Within RPBE, Mo at the Σ5 (001) twist grain boundary in fcc Rh (solute coverage of one atom per 0.72 nm²) (remark: the same calculation in r2SCAN missed its lab check) is found to have a segregation energy from a substitutional site in bulk Rh (negative if bound) (most stable site) of -0.15 eV.